First-principles data

r2SCAN predicts that monoclinic La$_2$CuP$_2$O in C2/m, No. 12 has a C44 of 35.6 GPa, a C55 of 35.6 GPa, a C66 of 47.5 GPa, a C15 of -9.2 GPa, a C25 of 14.5 GPa and a C35 of -11.9 GPa.

r2SCAN+U predicts that monoclinic Sr$_2$Ca$_2$CuCo$_3$O$_{12}$ in Pm, No. 6 has a site-resolved magnetic moment (Cu) of -0.21 Bohr magnetons.

r2SCAN gives triclinic C$_{13}$H$_{17}$NO$_3$S$_3$ in P$\bar{1}$, No. 2 a r²SCAN energy gap without spin-orbit interaction of 2.61 eV.

r2SCAN gives tetragonal YRhAg$_2$ in I4/mmm, No. 139 an optical dielectric constant (real part, 633 nm) of 3.6 and an optical dielectric constant (imaginary part, 633 nm) of 23.

r2SCAN gives cubic Pt$_7$Ge in Fm$\bar{3}$m, No. 225 a CIE 1976 lightness of 84, a CIELAB a* of 0.00, a CIE 1976 b* coordinate of 1 and a CIELAB chroma C* of 1.

r2SCAN predicts that tetragonal Ca$_4$In$_3$Ge in P4/mmm, No. 123 has a bulk modulus B of 40 GPa.

r2SCAN+rVV10 predicts that trigonal RbKSn$_2$Sb$_2$ in P3m1, No. 156 has an electron effective mass in the ab plane of 0.17 m0 and a c-axis electron effective mass of 0.33 m0.

r2SCAN predicts that tetragonal MoCrCo$_2$ in P4/mmm, No. 123 has a bulk modulus B of 174 GPa.

r2SCAN gives monoclinic NaGd(NH$_2$)$_4$ in C2/c, No. 15 an effective mass of holes normal to the (100) plane of 4.3 m0, a hole effective mass along the c axis of 9.8 m0 and a hole effective mass along the b axis of 10 m0.

r2SCAN+rVV10 predicts that tetragonal Fr$_2$PbBr$_2$Cl$_2$ in I4/mmm, No. 139 has a ∂E$_g$/∂p of -125 meV/GPa, a computed bandgap volume deformation potential α$_V$ of 2.37 eV, a computed a$_V$ (lowest direct gap) of 2.37 eV and an inverse volume compressibility of 18.9 GPa.

r2SCAN gives hexagonal Ca$_2$LaAg$_6$ in P6/mmm, No. 191 a C$_{abs}$/V of a small sphere in water (400–700 nm) of 35 μm²/μm³ and a C$_{abs}$/V of a small sphere in water (700–1350 nm) of 5.6 μm²/μm³.

r2SCAN shifted to the HSE06 gap predicts that monoclinic Na$_3$LaEr$_2$S$_6$ in C2/m, No. 12 has a refractive index n (λ → ∞) of 2.21, a high-frequency dielectric constant of 4.87, a refractive index n (λ = 589 nm) of 2.31, a long-wavelength Δn of 0.115, an optical anisotropy Δn (589 nm) of 0.140 and a reciprocal dispersive power of 16.

r2SCAN+rVV10 gives rhombohedral Cs$_3$Sc$_3$NpSe$_8$ in R$\bar{3}$m, No. 166 a magnetic moment per atom of 0.00 Bohr magnetons per atom.

r2SCAN gives cubic YScPtAu in F$\bar{4}$3m, No. 216 a shortest Sc–Pt bond length of 2.98 Å, a shortest Y–Au bond length of 2.98 Å and a shortest Y–Pt bond length of 2.98 Å.

r2SCAN+rVV10 predicts that monoclinic C$_6$H$_5$O$_3$PSn in Cc, No. 9 has an effective mass of holes at 7° to the c-axis of 3.9 m0 and a hole effective mass at 7 degrees from the direction perpendicular to the bc plane of 7.0 m0.

r2SCAN gives orthorhombic Y$_3$In$_3$Al$_2$ in Cmcm, No. 63 a shortest In–Al bond length of 2.74 Å and a shortest Y–In bond length of 3.14 Å.

r2SCAN gives orthorhombic Y$_3$GeO$_7$ in C222$_1$, No. 20 a bulk modulus B of 160 GPa.

r2SCAN+rVV10 gives rhombohedral Ir$_3$AuBi$_8$ in R$\bar{3}$, No. 148 a 6p orbital population per Bi atom (occupied states) of 3.1 and a mean energy of the filled bismuth 6p states measured from the Fermi level of -2.95 eV.

r2SCAN predicts that orthorhombic Cu$_4$TeSe$_5$ in Pmmn, No. 59 has an average volume per atom of 21.0 A^3/atom.

r2SCAN+rVV10 shifted to the HSE06 gap predicts that monoclinic TlHgRuCl$_6$ in C2, No. 5 has a refractive index n (λ → ∞) of 2.20, a high-frequency dielectric constant of 4.86, a refractive index n (λ = 589 nm) of 1.92, a long-wavelength Δn of 0.221, an optical anisotropy Δn (589 nm) of 0.274 and a lowest photon energy with direct absorption coefficient α$_{dir}$ ≥ 1 μm⁻¹ of 1.64 eV.

r2SCAN gives Ta2NbAu in Cmmm an intraband plasma frequency of 5.44 eV, a root mean square (RMS) electron velocity on the Fermi surface of 5.36 ×10⁵ m/s, a product of resistivity and mean free path of 9.68 ×10⁻¹⁶ Ω m², a lowest Drude plasma frequency of 4.21 eV, a maximum plasma energy ħω_p of 6.30 eV and a resistivity–mean free path product along the best axis of 6.68 ×10⁻¹⁶ Ω m².

r2SCAN + SOC predicts that rhombohedral RbGaAl$_2$Cl$_8$ in R$\bar{3}$, No. 148 has a r2SCAN E$_g$ w/ SOC of 4.83 eV.

r2SCAN+U+rVV10 predicts that monoclinic Cs$_3$NaV$_2$Cl$_9$ in C2/m, No. 12 has an energy above the convex hull of 33 meV/atom and a theoretical density of 3.54 g/cm³.

r2SCAN gives tetragonal SrAg$_2$Si$_2$ in I4/mmm, No. 139 a C11 of 137 GPa, a C12 of 34.0 GPa, a C13 of 54.8 GPa, a C33 of 142 GPa, a C44 of 53.9 GPa and a C66 of 37.2 GPa.